crystal & system & theory & remark & energy of the final state relative to the neutral dangling bond alone and HCl in the gas [eV] \\
\hline
gallium dangling bond back-bonded to three nitrogen atoms near the interface of SiO2 on polar GaN faces & 0.7 Å into the GaN from interface 1, the Ga face, (0001), of GaN against SiO2, total charge 0, reaction: among the atoms of Ga• + HCl, a step that breaks O-H and forms Ga-Cl & r2SCAN & one path at one site in one model; the products have a lower arrangement; not checked against measurements & 0.53 \\